DFT results

| Crystal | Symmetry | System | Theory | Remark | Isotropic hyperfine coupling constant of ¹⁷⁷Hf [MHz] | Axial part (A∥ − A_iso)/2 of the ¹⁷⁷Hf hyperfine tensor [MHz] |
|---|---|---|---|---|---|---|
| m-HfO2 | - | niobium-on-hafnium substitution complexed with interstitial fluorine, charge +1, spin 1/2, about C1 symmetry, nucleus: Hf with 7 O at 2.04 to 2.24 Å, 4.23 Å from the atom with the most spin | HSE06 hybrid DFT | the isotropic part lacks core polarization | 10.4 | 2.37 |
| HfSiO4 | I41/amd | Bi on Hf's site, charge 0, spin 1/2, about D2d symmetry, nucleus: Hf with 8 O at 2.10 to 2.29 Å, 3.65 Å from the atom with the most spin, mean of 4 alike | HSE06 hybrid DFT | the isotropic part lacks core polarization | -4.36 | -0.16 |
| ordered Hf0.5Zr0.5O2 | Pc | strontium-on-hafnium substitution complexed with an oxygen vacancy, polar orthorhombic phase, Hf and Zr in alternate (001) planes, charge -1, spin 1/2, on the O site with 2 Hf and 1 Zr at a mean 2.11 Å, about C1 symmetry, nucleus: Hf with 6 O at 2.03 to 2.22 Å, 3.59 Å from the atom with the most spin | PBEsol on HSE06 geometries | the isotropic part lacks core polarization | 73.1 | 9.33 |
| wurtzite AlN | P63mc | Hf on Al's site next to Ti on Al's site, charge +1, spin 1/2, about Cs symmetry, nucleus: Hf with 5 N at 2.01 to 2.90 Å, part of the defect, 3.15 Å from the atom with the most spin | PBEsol on HSE06 geometries | hardly checked against measurements for such a metal; the isotropic part lacks core polarization | -3.73 | 2.36 |